compound & case & theory & remark & result \\
\hline
4H-SiC(000-1) surface with every top C atom bearing one H, once 4.1 HF/nm² have been adsorbed & 0.98 nm² cell & r2SCAN+rVV10 & a rebuilt layer, which a real surface needn't reach; on the hexagonally stacked one of this polytype's two terraces & mean Bader charge before the modification (surface C bonded to 1 H of the added atoms) -2.54 e; mean Bader charge after the modification (surface C bonded to 1 H of the added atoms) -1.82 e; mean length of the intact back bonds to Si before the modification (surface C bonded to 1 H of the added atoms) 1.879 Å; mean length of the intact back bonds to Si after the modification (surface C bonded to 1 H of the added atoms) 1.867 Å \\
initially bare Si0.5Ge0.5(100), with buckled dimers (p(2×2)), after adsorbing 6.5 O per nm² & 1.23 nm² cell & r2SCAN+rVV10 & a rebuilt layer, which a real surface needn't reach; one random arrangement of the alloy & mean Bader charge before the modification (lifted surface Si bonded to 4 O of the added atoms) 0.10 e; mean Bader charge after the modification (lifted surface Si bonded to 4 O of the added atoms) 3.34 e \\
initially unpassivated tantalum (110) surface with oxygen adsorbed to an areal density of 9.8 atoms/nm² & 0.92 nm² cell & r2SCAN+rVV10 & - & mean Bader charge before the modification (surface Ta bonded to 2 O of the added atoms) -0.12 e; mean Bader charge after the modification (surface Ta bonded to 2 O of the added atoms) 0.77 e; mean length of the intact back bonds to Ta before the modification (surface Ta bonded to 2 O of the added atoms) 2.825 Å; mean length of the intact back bonds to Ta after the modification (surface Ta bonded to 2 O of the added atoms) 2.862 Å \\
a rearranged form of bare β-Si3N4(0001), after adsorbing 5.3 H per nm² & 1.50 nm² cell & r2SCAN+rVV10 & a rebuilt layer, which a real surface needn't reach & mean Bader charge before the modification (surface N bonded to 1 H of the added atoms) -2.25 e; mean Bader charge after the modification (surface N bonded to 1 H of the added atoms) -1.96 e; mean length of the intact back bonds to Si before the modification (surface N bonded to 1 H of the added atoms) 1.653 Å; mean length of the intact back bonds to Si after the modification (surface N bonded to 1 H of the added atoms) 1.759 Å \\
initially bare Au(111), after adsorbing 4.6 O per nm² & 0.87 nm² cell & r2SCAN+rVV10 & a rebuilt layer, which a real surface needn't reach & mean Bader charge before the modification (surface Au bonded to 1 O of the added atoms) -0.03 e; mean Bader charge after the modification (surface Au bonded to 1 O of the added atoms) 0.20 e; mean length of the intact back bonds to Au before the modification (surface Au bonded to 1 O of the added atoms) 2.905 Å; mean length of the intact back bonds to Au after the modification (surface Au bonded to 1 O of the added atoms) 2.893 Å \\
initially unpassivated molybdenum (211) surface with bromine adsorbed to an areal density of 1.0 atoms/nm² & 0.97 nm² cell & r2SCAN+rVV10 & r2SCAN+rVV10's magnetism here may be an artefact & mean Bader charge before the modification (surface Mo bonded to 1 Br of the added atoms) -0.16 e; mean Bader charge after the modification (surface Mo bonded to 1 Br of the added atoms) 0.10 e; mean length of the intact back bonds to Mo before the modification (surface Mo bonded to 1 Br of the added atoms) 2.644 Å; mean length of the intact back bonds to Mo after the modification (surface Mo bonded to 1 Br of the added atoms) 2.673 Å \\
NH2/NH3-terminated GaN(0001) (3:1, one ligand on every top Ga) after HCl adsorption at 5.7 nm⁻² & 1.05 nm² cell & r2SCAN+rVV10 & a rebuilt layer, which a real surface needn't reach; the polar slab has an unscreened field & mean Bader charge before the modification (surface N bonded to 1 H of the added atoms) -1.66 e; mean Bader charge after the modification (surface N bonded to 1 H of the added atoms) -1.50 e; mean length of the intact back bonds to Ga before the modification (surface N bonded to 1 H of the added atoms) 1.940 Å; mean length of the intact back bonds to Ga after the modification (surface N bonded to 1 H of the added atoms) 1.947 Å \\
α-quartz SiO2(10-10) with 7.6 vicinal silanols per nm², after replacing 2.3 OH per nm² by F & 1.31 nm² cell & r2SCAN+rVV10 & - & mean Bader charge before the modification (surface Si bonded to 1 F of the added atoms) 3.35 e; mean Bader charge after the modification (surface Si bonded to 1 F of the added atoms) 3.37 e; mean length of the intact back bonds to O before the modification (surface Si bonded to 1 F of the added atoms) 1.617 Å; mean length of the intact back bonds to O after the modification (surface Si bonded to 1 F of the added atoms) 1.608 Å \\
a rearranged form of hydroxylated tetragonal SrTiO3(001), SrO-ended, with OH that bridge two Sr and lattice OH, after replacing 5.0 OH per nm² by Br & 1.21 nm² cell & r2SCAN+rVV10 & a rebuilt layer, which a real surface needn't reach & mean Bader charge before the modification (surface Ti bonded to 1 Br of the added atoms) 2.33 e; mean Bader charge after the modification (surface Ti bonded to 1 Br of the added atoms) 2.27 e; mean length of the intact back bonds to O before the modification (surface Ti bonded to 1 Br of the added atoms) 1.930 Å; mean length of the intact back bonds to O after the modification (surface Ti bonded to 1 Br of the added atoms) 1.914 Å \\
originally adsorbate-free NiSi(010) (space group setting Pnma, shortest cell edge b) after an uptake of 28.3 F atoms/nm² & 1.13 nm² cell & r2SCAN+rVV10 & a rebuilt layer, which a real surface needn't reach; the starting surface has a lower form & mean Bader charge before the modification (surface Ni bonded to 2 F of the added atoms) -0.41 e; mean Bader charge after the modification (surface Ni bonded to 2 F of the added atoms) -0.06 e; mean length of the intact back bonds to Si before the modification (surface Ni bonded to 2 F of the added atoms) 2.277 Å; mean length of the intact back bonds to Si after the modification (surface Ni bonded to 2 F of the added atoms) 2.331 Å \\
originally bare a-Al2O3 slab with 14.4 S atoms/nm² substituted on O sites & 1.11 nm² cell & r2SCAN+rVV10 & a rebuilt layer, which a real surface needn't reach; one patch of a glass that a learned potential made; the slab may be too thin & mean Bader charge before the modification (lifted surface Al bonded to 4 S of the added atoms) 2.57 e; mean Bader charge after the modification (lifted surface Al bonded to 4 S of the added atoms) 2.38 e \\
initially unpassivated tungsten (100) surface with fluorine adsorbed to an areal density of 30.0 atoms/nm² & 0.80 nm² cell & r2SCAN+rVV10 & a rebuilt layer, which a real surface needn't reach; r2SCAN+rVV10's magnetism here may be an artefact & mean Bader charge before the modification (surface W bonded to 1 F of the added atoms) 0.06 e; mean Bader charge after the modification (surface W bonded to 1 F of the added atoms) 0.31 e; mean length of the intact back bonds to W before the modification (surface W bonded to 1 F of the added atoms) 2.716 Å; mean length of the intact back bonds to W after the modification (surface W bonded to 1 F of the added atoms) 2.751 Å \\
initially unpassivated rhodium (100) surface with hydrogen adsorbed to an areal density of 10.5 atoms/nm² & 1.15 nm² cell & r2SCAN+rVV10 & its electronic state is in doubt; r2SCAN+rVV10's magnetism here may be an artefact & mean Bader charge before the modification (surface Rh bonded to 2 H of the added atoms) -0.04 e; mean Bader charge after the modification (surface Rh bonded to 2 H of the added atoms) 0.11 e; mean length of the intact back bonds to Rh before the modification (surface Rh bonded to 2 H of the added atoms) 2.650 Å; mean length of the intact back bonds to Rh after the modification (surface Rh bonded to 2 H of the added atoms) 2.666 Å \\